First-principles data

formula, symmetry, system, theory, remark, result
"amorphous SiO2 with 4.1 OH per nm², carrying the product of O-H* + MoOCl4 → O-MoOCl3* + HCl", -, "reaction MoOCl3* + H2 → MoHOCl2* + HCl, 1.45 nm² cell, gas at 10 Pa", transition-state theory on HSE06-D3(BJ)//r²SCAN+rVV10, not checked against measurements; one patch of a glass that a learned potential made; the slab has a lower form, "log10 of the net rate per site in s⁻¹, ignoring competing reactions (150 °C) -12.8; log10 of the net rate per site in s⁻¹, ignoring competing reactions (250 °C) -9.8; log10 of the net rate per site in s⁻¹, ignoring competing reactions (350 °C) -7.8; log10 of the net rate per site in s⁻¹, ignoring competing reactions (450 °C) -6.3"
amorphous InGaZnO4 of low density (4.75 g/cm³), -, "O atom (bonded to 1 In, 1 Ga and 2 Zn; 2.91 Å from the defect) at interstitial H (charge +1; as a hydroxyl; nearest metals In at 2.6 Å, In at 2.6 Å, Zn at 2.8 Å, In at 2.8 Å and Zn at 3.0 Å)", LAK on r²SCAN geometries, "such values missed their lab check; a learned potential made the glass; the sign means little, as η is near 1", quadrupole coupling C_Q of ¹⁷O -1.87 MHz
α-gallium nitride, -, "boron–lithium complex (B(Ga)–Li(Ga)), most favourable atomic arrangement for each defect charge", HSE06 hybrid DFT, not checked against measurements, transition level above valence band (-1/-2) 1.42 eV; pressure coefficient of the transition level's height above the valence band (-1/-2) -7 meV/GPa; pressure coefficient of the transition level's depth below the conduction band (-1/-2) 45 meV/GPa
a free-standing (011) film of 8 cation layers cut from monoclinic (P21/c) HfO2, -, bare, r²SCAN+rVV10, not checked against measurements, mean bond length of O bound to 2 cations (at the surface) 1.97 Å; mean Bader charge of O bound to 2 cations (at the surface) -1.22 e; mean bond length of O bound to 3 cations (at the surface) 2.11 Å; mean Bader charge of O bound to 3 cations (at the surface) -1.32 e
bare Cu(111), -, "ordered monolayer of the thiol C2H6S (R-SH → RS* + ½ H2, R = ethyl), 5.21 molecules per nm², 2 per cell", rev-vdW-DF2, without the metal adatoms that real thiolates bind, mean number of bonds to the surface 2.5 per molecule; mean bond length from the molecule's S to the surface's Cu 2.33 Å
the reaction CHOH* → HCO* + H* on Ru(0001), -, -, harmonic transition-state theory on RPBE//rev-vdW-DF2, -, "log10 of the forward rate constant in s⁻¹ (200 °C) 7.2; log10 of the forward rate constant in s⁻¹ (300 °C) 8.3; log10 of the forward rate constant in s⁻¹ (400 °C) 9.0; log10 of the backward rate constant in s⁻¹ (300 °C, per site at unit coverages) 2.0"
the gas-phase dissociative electron attachment e⁻ + ZrH3Cl → ZrH3⁻ + Cl, -, -, PBE0-D3(BJ)//ωB97X-D3(BJ), not checked against measurements; a ground state's spin is unsure, thermochemical threshold energy at 0 K 4.45 eV
otherwise H-saturated Si(001)(2×1), -, "reaction Si2H6(g) → SiH3* + SiH3* (dissociative adsorption; SiH3 goes to the P atom and SiH3 to the Si atom) at the two atoms of one dimer (bare Si and bare P), 2.36 nm² simulation cell", r²SCAN+rVV10, -, Si-P distance at the transition state (a bond that the reaction forms) 3.51 Å; Si-Si distance at the transition state (a bond that the reaction forms) 2.37 Å; Si-Si distance at the transition state (a bond that the reaction breaks) 2.70 Å; lower bound on the transition state's imaginary frequency 59 cm-1
amorphous In-Ga-Zn oxide (In:Ga:Zn = 5:1:3), -, "Zn atom (bonded to 4 O; 2.60 Å from the defect) at interstitial H (charge -1; as a hydroxyl; nearest metals Zn at 2.6 Å, In at 2.8 Å, In at 2.9 Å, In at 3.1 Å and In at 3.1 Å)", HSE06 on r²SCAN geometries, "such values missed their lab check; a learned potential made the glass; metals trap two of the electrons, and in HSE06 such forms are almost never as stable as charge +1; includes a lasting rearrangement of the glass", quadrupole coupling C_Q of ⁶⁷Zn 26.3 MHz
elementary step CH3O* + * → HCHO* + H* on Pt(111), -, -, rev-vdW-DF2, not checked against measurements, reaction energy (each species adsorbed separately) -0.39 eV
PtSi, Pnma, interstitial P, PBEsol + defect scattering theory, "not checked against measurements; the crystal distorts easily, so it may depend on the cell; another form has nearly the same energy", residual resistivity in the dilute limit (averaged over directions) 47.1 μΩ cm per at.%; residual resistivity in the dilute limit (along a) 46.6 μΩ cm per at.%; residual resistivity in the dilute limit (along b) 46.0 μΩ cm per at.%; residual resistivity in the dilute limit (along c) 48.8 μΩ cm per at.%
amorphous Ta2O5 film surface with an areal OH density of 4.7/nm², -, "reaction [C4H9S]* + HfCl4 → Cl* + [C4H9S]HfCl3 at a full inhibitor layer of butanethiol (bound by BuSH + OH* → C4H9S* + H2O; 3.1 per nm²), 1.27 nm² periodic slab model", ωB97M-V//r²SCAN+rVV10, not checked against measurements; one patch of a glass that a learned potential made; the slab has a lower form, reaction energy (from the separated reactants to the separated products) 0.88 eV
AlN(10-10) with 1 ML of NH2 on Al and 1 ML of H on N (1 ML = one per top-layer atom of that element), -, "N atom (in C2H7AlN; bonded to 2 H and Al; accepting 2 H bonds from N, donating an H bond to N) of the adsorbed product of the step N-AlEt2* + NH3 → N-AlEt(NH2)* + C2H6 (earlier: AlEt3 monomer binds at N-H and loses Et as C2H6), coverage = 1.08/nm2", PBEsol ΔSCF on r²SCAN+rVV10 geometries, "its lab check passed, but had no case like this; the product may have lower forms", "core-level N 1s binding energy (from the vacuum level of the adsorbate-free surface, calibrated to one measured line) 401.70 eV; core-level N 1s binding-energy shift (relative to the substrate's own line) 0.76 eV"
"hydrogen-terminated silicon (100)-(2×1) with singly capped dimer atoms, modified by adding 2.5 × 10¹⁴ cm⁻² of HCl", -, "recoil ejection of SiHCl2 from the surface, 1.18 nm² cell, 0 K, initial velocity along the outward normal given to the whole SiHCl2 unit, which is anchored by 1 Si-Si bond and whose Si sits 1.08 Å below the top atom", r2SCAN meta-GGA, Bader's method divides the host's own bonds unreliably, Bader charge of the kicked Si (before the kick) 1.83 e; mean Bader charge of the Si bonded to it (before the kick) 0.13 e
one additional H atom incorporated in an amorphous Cu50Zr50 matrix, -, "averaged over structural models, ZPE neglected", PBEsol on rescaled r²SCAN geometries, the same calculation in r2SCAN missed its lab check on diffusion barriers; a learned potential made the glass, "solution energy at the most stable site (per atom, from H2 gas) -0.99 eV"
the gas-phase reaction HiPr-amd → CH3CH(CH3)NC(CH3)NC(CH3)CH3 + H2, -, "HiPr-amd: N,N'-diisopropylacetamidine", CCSD(T)//PBE0-D3(BJ), not checked against measurements, reaction enthalpy at 298 K 97.3 kJ/mol